compound, case, functional, remark, quadrupole coupling C_Q of ⁶⁷Zn [MHz]
low-density a-InGaZnO4 model with ρ = 5.24 g·cm⁻³, "Zn atom (bonded to 4 O; 3.91 Å from the defect) at an O vacancy (charge 0; the missing O was bonded to 2 In and 1 Ga; nearest metals In at 1.7 Å, In at 1.8 Å, Ga at 2.2 Å, Ga at 2.9 Å and In at 3.4 Å)", LAK on r2SCAN geometries, such values missed their lab check; a learned potential made the glass, 28.7